Simulation summary

Task: estimate the ωB97M-V//ωB97X-D3(BJ) result for dissociative electron ionisation of an isolated GeClI molecule giving neutral GeI, Cl⁺ and 2 outgoing electrons (remark: not checked against measurements).
Answer: thermochemical threshold E_th(0 K) 16.93 eV

Task: estimate the PBE0-D3(BJ)//ωB97X-D3(BJ) result for the gas-phase dissociative ionization e⁻ + GaH3(SMe2) → GaH2(SMe2)⁺ + H + 2 e⁻ (remark: not checked against measurements).
Answer: thermochemical threshold E_th(0 K) 8.89 eV

Q: What does PBE0-D3(BJ)//ωB97X-D3(BJ) give for the gas-phase dissociative ionization e⁻ + Si(vinyl)4 → Si(vinyl)3⁺ + C2H3 + 2 e⁻ (remark: not checked against measurements)?
A: The thermochemical threshold E_th(0 K) is 9.99 eV.

Task: estimate the PBE0-D3(BJ)//ωB97X-D3(BJ) result for e + WF5(OH) → OH + WF5+ + 2e (dissociative ionization, gas phase) (remark: not checked against measurements).
Answer: thermochemical threshold E_th(0 K) 13.06 eV

Task: estimate the PBE0-D3(BJ)//ωB97X-D3(BJ) result for the gas-phase dissociative electron attachment e⁻ + Mo(NtBu)Br → Mo(NtBu) + Br⁻ (remark: not checked against measurements; a ground state's spin is unsure).
Answer: thermochemical threshold E_th(0 K) 1.41 eV

Task: estimate the ωB97M-V//ωB97X-D3(BJ) result for the gas-phase ion-pair formation e⁻ + c-C4H3F5 → C4H2F5⁺ (SMILES FC1[CH]C(F)(F)C1(F)F) (rearranged) + H⁻ + e⁻ (parent molecule: 1,1,2,2,3-pentafluorocyclobutane) (remark: not checked against measurements).
Answer: thermochemical threshold E_th(0 K) 11.66 eV

Q: What does PBE0-D3(BJ)//ωB97X-D3(BJ) give for electron-impact ion-pair formation from gas-phase CFBrI2 giving CFBrI⁺ and I⁻ (remark: not checked against measurements)?
A: The thermochemical threshold E_th(0 K) is 6.64 eV.

Q: What does B2GP-PLYP-D3(BJ)//ωB97X-D3(BJ) give for the gas-phase dissociative electron attachment e⁻ + Mo(EtCp)(NO) → Mo(EtCp) + NO⁻ (remark: not checked against measurements; a ground state's spin is unsure; spin-contaminated)?
A: The thermochemical threshold E_th(0 K) is 3.32 eV.

Task: estimate the B2GP-PLYP-D3(BJ)//ωB97X-D3(BJ) result for the gas-phase dissociative electron attachment e⁻ + BMeI2 → BI2 + CH3⁻ (remark: not checked against measurements).
Answer: thermochemical threshold E_th(0 K) 4.34 eV

Q: What does CCSD(T)//ωB97X-D3(BJ) give for the gas-phase dissociative electron attachment e⁻ + MoCp(CO) → Mo(CO) + Cp⁻ (remark: not checked against measurements; some of this molecule's thresholds have a large triples correction; a ground state's spin is unsure)?
A: The thermochemical threshold E_th(0 K) is 2.52 eV.

Task: estimate the ωB97M-V//ωB97X-D3(BJ) result for the gas-phase ion-pair formation e⁻ + AlH3(NEtMe2) → AlH3⁻ + NEtMe2⁺ + e⁻ (remark: not checked against measurements).
Answer: thermochemical threshold E_th(0 K) 8.68 eV

Q: What does ωB97M-V//ωB97X-D3(BJ) give for the gas-phase dissociative ionization e⁻ + Ga(allyl)Me → GaMe⁺ + allyl + 2 e⁻ (remark: not checked against measurements)?
A: The thermochemical threshold E_th(0 K) is 8.55 eV.

Q: What does r2SCAN-D4//ωB97X-D3(BJ) give for dissociative electron attachment to gas-phase TeO(OH) yielding O⁻ and Te(OH) (remark: not checked against measurements)?
A: The thermochemical threshold E_th(0 K) is 2.54 eV.

Q: What does ωB97M-V//ωB97X-D3(BJ) give for dissociative electron attachment to gas-phase TeO2F yielding O⁻ and TeOF (remark: not checked against measurements)?
A: The thermochemical threshold E_th(0 K) is 0.99 eV.

Task: estimate the PBE0-D3(BJ)//ωB97X-D3(BJ) result for the gas-phase dissociative ionization e⁻ + AcOnBu → CH3C(O)OCH2 + nPr⁺ (rearranged) + 2 e⁻ (parent molecule: butyl acetate) (remark: a structure keeps a stray imaginary mode).
Answer: thermochemical threshold E_th(0 K) 10.79 eV

Q: What does ωB97M-V//ωB97X-D3(BJ) give for the gas-phase dissociative electron attachment e⁻ + TiCl(OH) → TiCl⁻ + OH (remark: not checked against measurements)?
A: The thermochemical threshold E_th(0 K) is 4.07 eV.

Task: estimate the PBE0-D3(BJ)//ωB97X-D3(BJ) result for electron-impact ion-pair formation from gas-phase AlCl3(OH2) giving AlCl2(OH2)⁺ and Cl⁻ (remark: not checked against measurements).
Answer: thermochemical threshold E_th(0 K) 7.99 eV

Q: What does B2GP-PLYP-D3(BJ)//ωB97X-D3(BJ) give for the gas-phase dissociative ionization e⁻ + InH(NEtMe) → InH + NEtMe⁺ (rearranged) + 2 e⁻ (remark: not checked against measurements)?
A: The thermochemical threshold E_th(0 K) is 6.29 eV.

Q: What does ωB97M-V//ωB97X-D3(BJ) give for the gas-phase dissociative ionization e⁻ + ZrF4(OMe2) → ZrF4⁺ + Me2O + 2 e⁻ (remark: not checked against measurements)?
A: The thermochemical threshold E_th(0 K) is 14.68 eV.

Task: estimate the PBE0-D3(BJ)//ωB97X-D3(BJ) result for the gas-phase dissociative ionization e⁻ + LaCl3(NCMe) → LaCl2(NCMe) + Cl⁺ + 2 e⁻ (NCMe: acetonitrile) (remark: not checked against measurements).
Answer: thermochemical threshold E_th(0 K) 17.88 eV

Task: estimate the CCSD(T)//ωB97X-D3(BJ) result for dissociative electron attachment to gas-phase NiPr yielding H⁻ and (CH3)2CN (parent molecule: isopropylnitrene) (remark: not checked against measurements).
Answer: thermochemical threshold E_th(0 K) 0.42 eV

Q: What does r2SCAN-D4//ωB97X-D3(BJ) give for the gas-phase dissociative ionization e⁻ + MoCpBr → MoCp + Br⁺ + 2 e⁻ (remark: not checked against measurements)?
A: The thermochemical threshold E_th(0 K) is 16.49 eV.

Q: What does r2SCAN-D4//ωB97X-D3(BJ) give for the gas-phase dissociative ionization e⁻ + Rh(MeCp)(CO) → Rh(MeCp)⁺ + CO + 2 e⁻ (remark: not checked against measurements; a ground state's spin is unsure)?
A: The thermochemical threshold E_th(0 K) is 8.61 eV.

Task: estimate the PBE0-D3(BJ)//ωB97X-D3(BJ) result for dissociative electron attachment to gas-phase AsOCl2 yielding Cl⁻ and AsOCl (remark: not checked against measurements).
Answer: thermochemical threshold E_th(0 K) -2.05 eV